V_O near the amorphous-Al2O3/ZnO(11-20) interface, z = 2.1 Å into a-Al2O3 (z = 0 at interface 1), bonding neighbors: 3 Al / HSE06 (remark: one site in one model; one charge is only metastable; a charge may be bound only by the small cell; this method missed its lab check; includes rebonding) / vertical trap level above E_V of ZnO, charge state 0 → +1: 1.73 eV / E(q = +1, geometry of q = 0) − E(q = +1, relaxed geometry): 1.52 eV / ΔQ between the relaxed geometries of charge states +1 and 0: 3.3 amu^½ Å
wurtzite aluminium nitride (space group P63mc), complex of the N vacancy and a Hf atom occupying an Al lattice site, total magnetization (μB): 2 for q = 0, 1 for q = -1 / DD-r2SCAN (remark: from an extrapolated curve; such barriers missed their lab check, and real ones can be far lower) / electron capture barrier E_b (classical, CCD, initial charge state q = 0): 0.43 eV
amorphous InGaZnO_x (In/Ga/Zn molar ratio 1/3/2), O atom (neighbours Ga at 1.87 Å (which has 4 O), Zn at 2.13 Å (5 O), Ga at 2.19 Å (5 O), In at 2.26 Å (6 O); 2.6 Å from the defect) at an O vacancy (charge +2; the missing O was bonded to 1 In and 2 Ga; nearest metals In at 2.2 Å, Ga at 2.4 Å, Ga at 2.8 Å, Ga at 2.9 Å and Zn at 3.0 Å) / LAK with a full core hole on r2SCAN geometries (remark: such values missed their lab check; a learned potential made the glass) / O K-edge absorption onset shift relative to the same atom without the defect: 0.10 eV / E_centroid(with defect) − E_centroid(without defect) for the same atom's O K-edge absorption: -0.26 eV
Ni at the Σ11 (332)[1-10] STGB of Cu (fcc), solute coverage of 0.83 nm⁻² / r2SCAN (remark: this method missed its lab check; the solute's site lies off the boundary plane) / E_seg at the most stable site (reference: most stable site in bulk Cu, negative = bound): 0.00 eV
dissociation of adsorbed CF3C(O)O into adsorbed CF2C(O)O and F on Ir(100) / optB88-vdW//rev-vdW-DF2 (remark: the same calculation in rev-vdW-DF2 missed its lab check) / activation barrier relative to the adsorbed reactant: 1.24 eV
interstitial Ir atom in hydrogenated amorphous silicon containing 10 at.% hydrogen, defect charge 0, energetically preferred site of each cell, arithmetic mean over cells / r2SCAN (remark: a learned potential made the glass; an electronic state is unsure) / total magnetisation: 1 μB
Al(CH3CH(CH2)CH3)3 adsorbed on Al-terminated RuAl(100) precovered with 1.9 Me-amd per nm², 1.61 nm² cell, Me-amd: N,N'-dimethylacetamidinate / r2SCAN+rVV10//rev-vdW-DF2 (remark: the same calculation in rev-vdW-DF2 missed its lab check on clean surfaces) / adsorption energy E_ads (negative = bound): -1.57 eV / weakening of adsorption relative to the clean surface (positive if weaker): 0.26 eV
hydroxylated monoclinic ZrO2(001) slab carrying 7.5 bridging OH groups per square nanometer, band of the bend of OH bonded to two Zr (mixed with the antisymmetric Zr-O stretch of OH bonded to two Zr; the 3rd highest in wavenumber of 4 such; 4 modes per cell), cell area 1.1 nm² / r2SCAN+rVV10 (remark: such values missed their lab check in r2SCAN+rVV10; less sure, as it couples to atoms that were held) / harmonic band position averaged over modes with intensities as weights: 584 cm⁻¹
hcp titanium, Pt–vacancy pair moving on the Ti sublattice, path: the lowest for long-range travel within one plane / PBEsol (remark: a rival form or path lies close; this method missed its lab check) / lowest principal value of the elastic dipole difference, saddle point minus orientation-averaged ground state (positive = expansive): -3.4 eV / middle eigenvalue of ΔP = P_saddle − ⟨P_ground state⟩, with ⟨ ⟩ the average over orientations (positive for lattice expansion): -0.4 eV / largest eigenvalue of ΔP_ij = P_ij(saddle) − ⟨P_ij(ground state)⟩ averaged over orientations (positive for lattice expansion): 5.4 eV
cleavage reaction N2H4(a) → 2 NH2(a) on the C6H6-covered Mo(110) facet (1.7 C6H6 per square nanometre), surface cell area 1.75 nm² / harmonic transition-state theory on r2SCAN+rVV10//rev-vdW-DF2 (remark: the same calculation in rev-vdW-DF2 missed its lab check on clean surfaces' barriers; any barrier to entering the layer is left out) / log₁₀ of the reaction probability per gas-surface collision at 300 °C, without blocking by the layer: 0.0
clean (0001) surface of Co, reaction W(CO)6 → W(CO)5* + CO* (dissociative adsorption), 0.84 nm² surface cell / transition-state theory on RPBE//r2SCAN+rVV10 (remark: r2SCAN+rVV10 missed its lab check on barriers; a barrierless path may exist; a higher saddle may lie on the way) / log10[k(100 °C)/s⁻¹], starting from the adsorbed state: -5.3 / log10[k(200 °C)/s⁻¹], starting from the adsorbed state: -1.2 / log10[k(300 °C)/s⁻¹], starting from the adsorbed state: 1.4
sphalerite zinc monoselenide, Ge atom occupying a Zn lattice site, most favourable atomic arrangement for each defect charge / HSE06 (remark: not checked against measurements) / defect level E(+2/+1) − E_v, hydrostatic strain with ΔV/V₀ = -1.5%: 1.113 eV / defect level E(+2/+1) − E_v, hydrostatic strain with ΔV/V₀ = +1.5%: 1.116 eV / (+2/+1) charge transition level above the VBM at -2% biaxial strain in the (001) plane: 1.052 eV / (+2/+1) charge transition level above the VBM at +2% biaxial strain in the (001) plane: 1.018 eV / (+2/+1) charge transition level above the VBM at -1% strain under uniaxial stress along [110]: 1.067 eV / (+2/+1) charge transition level above the VBM at +1% strain under uniaxial stress along [110]: 1.087 eV
PH3/ZrN(100) adsorption system with a bare substrate, molecular adsorbate, areal density 0.73 nm⁻² / r2SCAN+rVV10 (remark: this method missed its lab check; the program warned about an electronic state) / adsorption energy (negative if bound): -0.77 eV
amorphous InGaZnO4 of low density (5.24 g/cm³), Ga atom (bonded to 4 O; 3.80 Å from the defect) at an O vacancy with one H 2.3 Å away (charge +1; as H on metal; the missing O was bonded to 1 In, 1 Ga and 1 Zn; the metals nearest to the vacant site are In at 2.1 Å, Zn at 2.4 Å, Ga at 3.3 Å, In at 3.5 Å and Zn at 3.7 Å) / r2SCAN (remark: not checked against measurements; a learned potential made the glass; includes a lasting rearrangement of the glass; without the cell's charged background, about 0.2 eV higher per unit of positive charge; with the core hole its sign may differ) / initial-state Ga 1s core-level binding energy shift relative to the Ga average in the defect-free film: 0.15 eV / Ga 1s binding energy shift in the initial-state approximation, relative to the same atom without the defect: 0.06 eV
gaseous Si(OMe)3(acac), name: (acetylacetonato)trimethoxysilane / ωB97X-D3(BJ) / Hirshfeld partial charge on silicon: 0.52 e / lowest Hirshfeld group charge among the methoxy ligands: -0.21 e / most positive Hirshfeld partial charge on a single methoxide ligand: -0.18 e / Hirshfeld charge of the acetylacetonate ligand: 0.05 e
gas-phase ligand-exchange reaction Pt(CH3)2F4 + Al(CH3)3 → Pt(CH3)3F3 + Al(CH3)2F / ωB97X-D3(BJ) / reacting Pt-F bond length in reactant 1: 1.96 Å / BO_Mayer(Pt–F) of the reacting bond in reactant 1: 0.65 / net charge on the Pt atom in reactant 1 by Hirshfeld partitioning: 0.77 e / d(Al–C) of the reacting bond in the second reactant: 1.96 Å / BO_Mayer(Al–C) of the reacting bond in reactant 2: 1.05 / Hirshfeld charge of the aluminum atom in the second reactant: 0.59 e